Calculated properties

When Be2HgCd2S5 (space group R3m, rhombohedral) is calculated with HSE06, the calculated minimum direct band gap is 1.999 eV and the harmonic average of the effective mass of holes over crystal directions is 0.622 mₑ.

We ran PBEsol on Au2MnGeS4 (space group I-4) (on the lattice of Ag2MnGeS4) and found that its net spin moment is 0.0 Bohr magnetons per atom.

When Pt2TiSe3Te3 (space group P3m1, trigonal) is calculated with r²SCAN (remark: doubtful: it includes the strain energy of another functional's geometry), the formation energy from the elements is -0.6 eV atom⁻¹.

We ran PBEsol on Be2MgSeS2 (space group Cc, monoclinic) (uniaxial strain ε = +1.2% along [001]) and found that its mean atomic volume is 18 Å^3/atom.

When SrLi2PtPb (space group I4mm) is calculated with BEEF-vdW, the mean density of states in a window of roughly ±0.2 eV centred on EF is 0.400 states/eV per atom.

When Ag2TlCsBr3Cl (space group P1, triclinic) is calculated with PBEsol, the harmonic average of the effective mass of holes over crystal directions is 0.833 mₑ, the polycrystalline shear modulus in the Voigt-Reuss-Hill approximation is 3.89 GPa, the isotropic Young's modulus in the Voigt–Reuss–Hill (VRH) scheme is 10.41 GPa, the ω_max(Γ) of the simulation cell is 277.5 cm-1, the νH is 0.337 and the longitudinal sound speed in the polycrystalline material is 1.755 km/s.

When AlCuCOCl4 (space group P-1, triclinic) is calculated with ωB97X (remark: doubtful: the cell may not be fully relaxed), the calculated minimum direct band gap is 10.81 eV.

When β-molybdenum diboride is calculated with PBEsol, the formation energy from the elements is -0.5 eV atom⁻¹. Experiment gives MoB2 (hexagonal, P6/mmm) a formation enthalpy of -96.2 kJ/mol (298 K).

When InSiS3 (space group P-31m, trigonal) (+1% (0001) biaxial strain) is calculated with PET-MAD-S 1.6+D3(BJ) (machine-learned potential), the mean atomic volume is 22 Å^3/atom.

We ran PBEsol+DMFT on ZnV4C2P (space group P-6m2, hexagonal) (lattice fixed to that of V4AlC2P) and found that its maximum dynamically screened moment of a d shell in the paramagnetic state is 0.145 μB, its largest instantaneous d-shell magnetic moment is 1.803 μB and its mass enhancement m*/m is 1.210.

When ordered Cd0.6Hg0.4S (space group R3m, rhombohedral) (uniaxial strain ε = -1% along [0001]) is calculated with Stillinger-Weber (force field), the lowest optical phonon frequency at Γ (imaginary shown as negative) is 40.71 cm-1.

When ordered BaTe0.75Se0.25 (space group Pm-3m, cubic) is calculated with r²SCAN, the mean atomic volume is 42 Å^3/atom.

We ran PET-OMat-S (machine-learned potential) on RuNb4 (space group Fmmm, orthorhombic) and found that its compression modulus is 188 GPa.

We ran PBEsol on Al2BP2As (space group P3m1, trigonal) (-1.5% (10-10) biaxial strain) (remark: without LO-TO splitting) and found that its highest optical phonon frequency at Γ is 713 cm-1.

When FeInPbF6 (space group P3m1, trigonal) is calculated with PBE0, the mean atomic volume is 16 Å^3/atom.

When half-Heusler CoTiAs (space group F-43m, cubic) (16 GPa) is calculated with r²SCAN, the lattice constant a is 5.429 angstrom, the crystallographic density Dx is 7.545 g/cm³, the mean nearest-neighbour (NN) spacing is 2.351 angstrom, the distance from cobalt to the closest atom in its first coordination shell is 2.351 angstrom, the first-shell Co bond distance (max.) is 2.351 angstrom and the ΔV/V is -7.316 %.